Computed values

crystal & space group & case & theory & remark & formation energy [eV] \\
\hline
Cd$_6$ZnS$_2$Se$_5$ & R3m & neutral Zn on the Cd site (site 1 of 6), 42-atom supercell, elemental reference states & LDA & doubtful: it includes the strain energy of another functional's geometry & 0.07 \\
KGa$_3$ & F222 & neutral vacancy on the K sublattice (19-fold site), supercell size: 24 atoms, chemical potential limit: K-rich & PET-OMat-S+D3(BJ) (machine-learned potential) & - & 1.04 \\
ordered Ba$_{0.5}$Sr$_{0.5}$Pt$_4$B & P6/mmm & neutral Pt on the B site, 36-atom supercell, elemental reference states & r2SCAN & - & 3.11 \\
YAg2Si2 & I4/mmm & neutral Si-on-Ag antisite, 25-atom cell, from the pure elements & optB88-vdW & doubtful: it includes the strain energy of another functional's geometry & 1.31 \\
WMo3S4Se4 & P-6m2 & neutral Mo vacancy (next to 3 S and 3 Se), 36-atom cell, from the pure elements & SevenNet-0+D3(BJ) (machine-learned potential) & - & 4.37 \\
LiH$_3$NI & P2$_1$ & neutral vacancy on the H sublattice (site 3 of 3), 24-atom supercell, elemental reference states & PET-OMat-S+D3(BJ) (machine-learned potential) & - & 2.65 \\
Au$_8$Al & C2/m & neutral vacancy on the Au sublattice (site 3 of 3), supercell size: 27 atoms, chemical potential limit: Au-rich & PET-MAD-S 1.6 (machine-learned potential) & - & 0.11 \\
magnesium molybdate & Cmcm & neutral interstitial Cu atom, 36-atom supercell, elemental reference states & r2SCAN+rVV10 & doubtful: it includes the strain energy of another functional's geometry & 2.16 \\